* perovskite SrHfO3, (111) film at 0% biaxial strain, space group Pnma, pseudocubic axes a ≤ b ≤ c, single domain at 0 K and fixed strain: LDA (remark: not checked against measurements) average static dielectric constant 28.2, static relative permittivity along the film normal 29.1, static dielectric constant along a 29.4, static relative permittivity along the b axis 27.6, εc(0) 27.6
* amorphous multicomponent oxide with In, Ga and Zn cations in a mole ratio of 5:1:6, O atom (bonded to 2 In and 2 Zn; 3.73 Å from the defect) at interstitial H (charge +1; as a hydroxyl; nearest metals Zn at 2.4 Å, Zn at 2.4 Å, In at 2.5 Å, Zn at 2.8 Å and In at 2.9 Å): r²SCAN (remark: such values missed their lab check; a learned potential made the glass) nuclear quadrupole coupling constant C_Q of ¹⁷O 3.07 MHz, asymmetry ηQ of the quadrupole coupling tensor 0.59
* the 180° domain wall on (10-10) in wurtzite SiC, the zigzag inversion boundary IDB*, at +4% biaxial strain across the polar axis: HSE06 on r2SCAN+rVV10 geometries (remark: not checked against measurements) domain wall formation energy per unit area 390.3 mJ/m², energy barrier for domain-wall motion by one step, per unit area 871.0 mJ/m²
* indium gallium zinc oxide (R3m), Li-for-Ga substitution (Li_Ga), ordered model, charge -2: r²SCAN Li off-centering distance d_off 0.02 angstrom
* α-cristobalite SiO2(101) with 2.4 OSiMe3 and 2.4 OH per nm², surface C atom (bonded to 3 H, and to Cl of the adsorbate; 0.4 Å below the adsorbate-free surface's top heavy atom) beside reacted ClF3 (split into CH3Cl (with CH3 from the slab, with no bond to the surface), CH3F (with CH3 from the slab, with no bond to the surface) and 2 × F (on Si)), coverage 0.61 per nm²: r2SCAN ΔSCF on r2SCAN+rVV10 geometries (remark: its lab check passed, but had no case like this; one of several forms of this termination; other products may be lower) C 1s binding energy (referenced to the vacuum level of the adsorbate-free surface, calibrated to one measured line) 290.91 eV
* Cl/Si(100)-(2×1) (two Cl per dimer, one on each atom), one impact of a neutral 50 eV Ar atom, incident along the normal, aimed at a point 0.1 Å from the highest atom, which is Cl, on a line that passes 0.10 Å from Cl 1.9 Å above the top and 0.67 Å from Si at the top, slab at 0 K, depths below the host's highest atom, negative above it: r2SCAN molecular dynamics (remark: one trajectory, not a mean) projectile depth position (t = 54.7 fs) -3.02 angstrom, projectile depth position (t = 92.1 fs) -3.31 angstrom, projectile depth position (t = 133.7 fs) -3.69 angstrom, projectile depth position (t = 173.9 fs) -4.13 angstrom, projectile depth position (t = 215.9 fs) -4.62 angstrom
* dissociation of adsorbed AlH₃ into AlH₂* and H* on Al-terminated Al₃Ta(110): harmonic transition-state theory on r2SCAN+rVV10//rev-vdW-DF2 (remark: the same calculation in rev-vdW-DF2 missed its lab check on barriers) log10 of the forward rate constant in s⁻¹ at 200 °C 5.8, log10 of the forward rate constant in s⁻¹ at 300 °C 7.2, log10 of the forward rate constant in s⁻¹ at 400 °C 8.2, log10 of the probability of reaction per surface impingement from the gas at 300 °C 0.0
* bare Ru(0001), C atom (bonded to 2 H and 2 C; one of 2 alike) of intact adsorbed BuSH, coverage 0.99 per nm²: PBEsol ΔSCF on r2SCAN+rVV10 geometries (remark: its lab check passed, but had no case like this; at best metastable, as a reacted form is lower; the hole is probably overscreened in this small cell) C 1s core-electron binding energy (CEBE) from EF on a scale anchored to one measured line 284.84 eV
* Si vacancy close to the Si(001)/SiO₂ interface in model no. 3, 2.0 Å into the Si from interface 2, at a site bonded to 4 Si: HSE06 (remark: one site in one model; one charge is only metastable; the defect moves or rebonds away from this site; includes a wider rearrangement of the stack; not converged with the cell's size; this method missed its lab check; includes rebonding) vertical trap level ET − EV(Si) for charge -1 → 0 0.38 eV, relaxation energy after the vertical transition from charge -1 to 0 1.14 eV, configuration coordinate displacement ΔQ for the 0/-1 transition 5.5 amu^½ Å
* amorphous multicomponent oxide with In, Ga and Zn cations in a mole ratio of 4:1:1, O atom (bonded to 3 In and 1 Zn; to 2 In and 1 Zn without the defect; 3.87 Å from the defect) at an O vacancy holding two H (charge +2; as one H on metal and a hydroxyl; the missing O was bonded to 3 In and 1 Zn; nearest metals Zn at 1.9 Å, In at 2.1 Å, In at 2.2 Å, In at 2.4 Å and In at 3.6 Å): r²SCAN (remark: not checked against measurements; a learned potential made the glass; without the cell's charged background, about 0.2 eV higher per unit of positive charge; with the core hole its sign may differ) initial-state O 1s core-level binding energy shift relative to the O average in the defect-free film -0.22 eV, change in the atom's initial-state O 1s binding energy on introducing the defect 0.23 eV
* alpha-alumina (R3̄c), vacancy-assisted diffusion of substitutional Ge on Al sites, path: the lowest for long-range travel within one plane, charge -2: r²SCAN (remark: a rival form or path lies close; not checked against measurements) lowest principal value of the elastic dipole difference, saddle point minus orientation-averaged ground state (positive = expansive) -10.5 eV, ΔP2 (ΔP1 ≤ ΔP2 ≤ ΔP3), principal values of the saddle-point elastic dipole minus the orientation-averaged ground-state dipole, positive = expansive -0.4 eV, largest principal value of the saddle-point elastic dipole tensor relative to the orientationally averaged ground-state dipole tensor (positive for lattice expansion) 19.7 eV
* gallium arsenide (F4̄3m), Zn_i at the 90° As-core Shockley partial, Burgers vector 1/6⟨112⟩, line along ⟨110⟩, glide plane (111), core structure: glide set, with the double-period reconstruction, one defect per 16.0 Å of line: r²SCAN (remark: not checked against measurements) (+2/0) transition level above the bulk valence band maximum for the defect in bulk material 0.55 eV
* γ-InSe (R3m), interstitial Ti: r2SCAN+rVV10 Bader charge on Ti for defect charge state q = +2 1.40 e, Bader charge on Ti for defect charge state q = +1 1.23 e
* La in place of Hf paired with a vacancy of O at the 180° domain wall on (100) in polar orthorhombic (Pca21) Hf0.5Zr0.5O2, with the tetragonal pattern kept and the polar layers in register, cations ordered in planes that alternate along c, charge +1, defect at (0, 0, 0) and (0.25, -0.25, -0.25) of the non-polar parent's cell, 3-fold O site, one defect per 51 Å² of wall, wall moving with oxygen staying in its cation tetrahedron: PBEsol on r2SCAN+rVV10 geometries (remark: not checked against measurements; depends on the cell's width) activation energy for motion of an equal area of pristine domain wall 0.294 eV
* Ir(C₂H₄)* dissociation into Ir* and C₂H₄* on Zn-precovered Ir(111) (9.7 Zn/nm²), 1.03 nm² cell: RPBE//rev-vdW-DF2 (remark: the surface itself rearranges; only an estimate, as no saddle converged) barrier height from the adsorbed reactant to the transition state 1.63 eV, activation barrier for the back reaction starting from separately adsorbed products 0.23 eV
* monoclinic zirconia (P2₁/c), vacant O site (Va_O), on the O site with 3 Zr neighbours at a mean 2.09 Å, net spin 0 μB at charge +2 and 1 μB at charge +1: HSE06 (remark: from an extrapolated curve; such barriers missed their lab check, and real ones can be far lower) classical thermal barrier for electron capture from the 1D configuration-coordinate model, starting charge state +2 0.06 eV
* a-Ga-Zn-O (Ga:Zn = 1:5) containing an H_i defect, 150-atom sample no. 5, Fermi level at the conduction band minimum, against ½H2: HSE06 (relaxed in HSE06) (remark: a learned potential made the glass; not checked against measurements; includes a lasting rearrangement of the glass) minimum formation energy across sites in the -1 charge state (O–H configuration with two electrons trapped nearby) -0.02 eV
* hafnium silicate (I4₁/amd), oxygen divacancy (Va_O–Va_O), charge 0: r²SCAN (remark: such values missed their lab check) initial-state O 1s core-level binding-energy shift relative to the perfect crystal, averaged over 2 atoms 2.4 Å from the defect center -0.23 eV, initial-state O 1s core-level binding-energy shift relative to the perfect crystal, averaged over 2 atoms 2.5 Å from the defect center 0.06 eV, initial-state O 1s core-level binding-energy shift relative to the perfect crystal, averaged over 2 atoms 3.1 Å from the defect center 0.27 eV, initial-state O 1s core-level binding-energy shift relative to the perfect crystal, averaged over 4 atoms 3.8 Å from the defect center 0.08 eV, initial-state O 1s core-level binding-energy shift relative to the perfect crystal, averaged over 2 atoms 4.0 Å from the defect center 0.02 eV
* solution-phase equilibrium C₃H₃N₂⁻ + [Co(H₂O)₆]²⁺ ⇌ [Co(C₃H₄N₂)(OH)(H₂O)₄]⁺ + H₂O (solvent: water), ligand, in any protonation state: imidazole: PBE0-D3(BJ)/SMD//B3LYP-D4 with no outer waters (remark: the same calculation in ωB97M-V/SMD missed its lab check; the method's mean absolute error on like measurements is 8.8 log units) log10 of the complex formation constant at 25 °C 11.6
* Zn₅Ca (P6/mmm): RPBE + Boltzmann transport (remark: the same calculation in r2SCAN missed its lab check) a-axis phonon-limited resistivity at 673 K 42.9 μΩ·cm, electron-phonon resistivity at 673 K along [001] 27.5 μΩ·cm, direction-averaged phonon-limited resistivity at 673 K 36.2 μΩ·cm
* amorphous Si3N4 with 4.3 F and 4.3 NH per nm², surface N atom (bonded to H and 2 Si; donating an H bond to O; 2.5 Å below the adsorbate-free surface's top heavy atom) beside reacted H2O (split into OH (on Si) and H (on N)), coverage 0.86 per nm²: PBEsol ΔSCF on r2SCAN+rVV10 geometries (remark: its lab check passed, but had no case like this; one small patch, and a learned potential made the glass; the surface is metastable, as it has a lower form; other products may be lower) N 1s binding energy (referenced to the vacuum level of the adsorbate-free surface, calibrated to one measured line) 402.97 eV, ΔBE(N 1s) vs. the substrate peak 0.03 eV
* gas-phase ion-pair formation e⁻ + ZnMe(StBu) → Zn(StBu)⁺ + CH3⁻ + e⁻: B2GP-PLYP-D3(BJ)//ωB97X-D3(BJ) (remark: not checked against measurements) thermochemical onset at 0 K 10.58 eV
* electron-induced loss of a singly charged bromine cation from gas-phase ScBr₂(NH₂) leaving neutral ScBr(NH₂) and 2 free electrons: PBE0-D3(BJ)//ωB97X-D3(BJ) (remark: not checked against measurements) thermochemical onset at 0 K 16.42 eV
* rutile magnesium fluoride, Li-for-Mg substitution (Li_Mg), with the pure elements as reservoirs: r2SCAN with HSE06 band edges (remark: not checked against measurements) energy of defect formation with the Fermi level at the gap centre 3.15 eV, most stable charge state with the Fermi level at midgap -1 e